At the RPBE level, Re6 cluster adsorbed on clean RuAl(110) (non-reacted adsorption configuration) (remark: the same calculation in r2SCAN+rVV10 missed its lab check) shows an E(heaped or upright) − E(flat-lying) of 0.29 eV.
According to r2SCAN meta-GGA, a barium–vacancy defect pair (BaHf–VO) in monoclinic HfO2 [P2_1/c] (O site type: 3 × Hf at mean 2.08 Å, spin polarization 0 μB at q = -2 and 1 μB at q = -3) (remark: a lower electronic state was found; one charge would lose its carrier to a band; such values missed their lab check) has a lattice relaxation energy in charge state -2, starting from the relaxed structure of charge state -3 of 0.76 eV, an electron–phonon coupling strength (Huang–Rhys factor) in charge state -2, from the geometry of charge state -3 of 19, an energy of the effective phonon mode at charge -2, 1D configuration coordinate for the -2/-3 transition of 30 meV and an energy of the effective phonon mode at charge -3, 1D configuration coordinate for the -2/-3 transition of 28 meV.
At the r2SCAN ΔSCF on r2SCAN+rVV10 geometries level, an O atom (in C4H11O3Ti; bonded to C and Ti, and to Ti of the surface) of the adsorbed product of the step O-Ti(OEt)3* + H2O → O-Ti(OH)(OEt)2* + EtOH (earlier: Ti(OEt)4 monomer binds at O-H and loses OEt as EtOH) on hydroxylated anatase TiO2(001) surface (4.7 terminal OH/nm²) (at a coverage of 0.78/nm²) (remark: not checked against measurements; the real surface's full reconstruction is left out; the product may have lower forms) shows a core-level O 1s binding-energy shift (relative to O bonded to C and Ti in gaseous Ti(OEt)4) of 0.44 eV, an initial-state part of the O 1s shift (relative to O bonded to C and Ti in gaseous Ti(OEt)4) of 1.78 eV and a final-state (screening) part of the O 1s shift (relative to O bonded to C and Ti in gaseous Ti(OEt)4) of -1.34 eV.
At the rev-vdW-DF2 on r2SCAN+rVV10 geometries level, the reaction Zr-O + NH3 → Zr-NH2 + H-O of one molecule with one Zr-O bond in amorphous Zr2Al2O7 (at one 2.02 Å bond picked as typical, with the attacked Zr bonded to 7 O, and the leaving O to 1 Al and 2 Zr at angles of 106° and 121° to the bond) (remark: the same calculation in r2SCAN+rVV10 missed its lab check on reaction energies; a learned potential made the glass; other bonds change too; the search is unsure in glasses with a metal; the attacked bond doesn't fully break; includes a lasting rearrangement of the glass) shows an energy change on reaction, starting from the free gas and the gas-free glass (negative when favoured) of 2.20 eV.